DFT results

With r²SCAN, we obtain for O on As's site next to Si on Ga's site in zinc-blende GaAs (F-43m) (charge 0, Cs symmetry, local vibrational mode: the 2nd highest of 4, an asymmetric As-Si-As stretch) a Δω_harm (²⁸Si→³⁰Si at defect Si) of -11.3 cm⁻¹ and a Δω_harm (¹⁶O → ¹⁸O at the defect O) of -0.8 cm⁻¹.
Calculations on tungsten substituted on a Ti site at the CSL interface between C54-type TiSi₂(001) and Ru(0001) (most stable site, one solute atom per 0.79 nm², matched at 1:3 surface cells, rotated by 29.9°, Ru strained by 2% and 1.4%, with a the shortest axis and c the longest) with r²SCAN (remark: an idealized interface, with no sites tried inside the Ru) yield a d_min(W-Si) at the W solute of 2.57 angstrom, a d_min(W-Ti) at the W solute of 3.08 angstrom, a net Bader charge of the W solute of 0.14 e and a V_Vor(W solute) of 14.2 Å3.
With r²SCAN, we obtain for vacancy-assisted bismuth migration in Os (#194) (substitutional on the Os site, paired with V_Os) (remark: not checked against measurements) a migration barrier within the (001) plane of 3.56 eV, an upper bound on the 3D migration barrier of 3.69 eV, an energy of the highest solute–vacancy exchange transition state above the lowest-energy solute–vacancy pair of 0.90 eV and an impurity–vacancy binding energy (positive if attractive) of 1.31 eV.
Calculations on Sc-doped wurtzite Zn₀.₆₇Mg₀.₃₃O with Sc on 12.5% of cation sites and charge-compensating vacancies on 6.25% of cation sites (stress-free, Zn₂₃Mg₁₆Sc₆O₄₈ SQS supercell, one configuration, monodomain) with DFT-LDA (remark: not checked against measurements) yield an elastic stiffness C11 of 171 GPa, an elastic stiffness C12 of 111 GPa, an elastic stiffness C13 of 90 GPa, an elastic stiffness C33 of 66 GPa and an elastic stiffness C44 of 46 GPa.